gaseous BiI, name: bismuth monoiodide
functional: ωB97M-V//ωB97X-D3(BJ)
Bi 6p character of the orbital vacated on vertical ionization: 83 %
I 5p character of the orbital vacated on vertical ionization: 16 %
RMS radius of the vertically ionized orbital: 2.0 angstrom

gaseous Bi(OH)2, name: dihydroxobismuth
functional: ωB97M-V//ωB97X-D3(BJ)
Bi 6p character of the orbital vacated on vertical ionization: 85 %
O 2p character of the orbital vacated on vertical ionization: 11 %
RMS radius of the vertically ionized orbital: 1.8 angstrom